Computed values

| Formula | Symmetry | Functional | Lowest Γ-point phonon frequency excluding acoustic modes (imaginary reported as negative) [cm-1] |
|---|---|---|---|
| trigonal cobalt antimonate | No. 162 | PET-OMat-S (machine-learned potential) | 117.9 |
| tetragonal Co2NiPd | No. 129 | EAM (force field) | 72.93 |